Calculations on the 12 In atoms in amorphous oxide with a metal composition of In:Ga:Zn = 1:4:1 (defect-free, melt-quenched sample 2) with r2SCAN meta-GGA (remark: not checked against measurements; a learned potential made the glass) yield a mean initial-state In 1s BE shift of the 7 atoms with 5 O nearest neighbors (vs. the overall In mean) of 0.08 eV and a mean initial-state In 1s BE shift of the 4 atoms with 6 O nearest neighbors (vs. the overall In mean) of -0.26 eV.
With ωB97X-D3(BJ), we obtain for gaseous CF3CHO (name: trifluoroacetaldehyde) a vibrational zero-point energy of 0.914 eV, a lowest harmonic vibrational wavenumber of 65 cm-1 and a highest ν$_{harm}$ of 3006 cm-1.
Calculations on gaseous MoO (name: molybdenum monoxide) with PBE0-D3(BJ)//ωB97X-D3(BJ) (remark: the triplet is spin-contaminated, so the true gap may differ much) yield a ΔE$_{elec}$(triplet − quintet) of 0.47 eV.
Calculations on the reaction InCl3(CO)* + CO(g) → InCl3(CO)2* at a top In atom (originally bonded to 5 O) on clean In$_2$O$_3$(111) slab with the bixbyite structure (1.78 nm² supercell) with RPBE//r²SCAN+rVV10 (remark: not checked against measurements; a state may be metastable) yield a reaction energy for uptake of the ligand of 0.03 eV.